Calculated properties

4H-SiC (space group P63mc), Li replacing C, 4H polytype, quasi-cubic (k) C site, charge +1, Li relaxed off the site, like an interstitial beside a vacancy by PBEsol (remark: from a small supercell, whose images affect the defect strongly) => shortest Li–C distance among the neighbors of Li and of its initial site 1.90 Å, interatomic distance from Li to each of its 2nd to 3rd nearest C among the neighbours of Li and of its original site 1.95 Å, Li–Si distance for the 2 nearest Si atoms among the neighbors of Li and of its initial site 2.22 Å, lithium–silicon separation for the 3rd to 4th closest Si atoms in the combined coordination environment of Li and its starting site 2.32 Å, Li–Si distance (5th nearest Si among the neighbors of Li and of its original site) 2.34 Å, Li–Si distance (6th nearest Si among the neighbors of Li and of its original site) 2.35 Å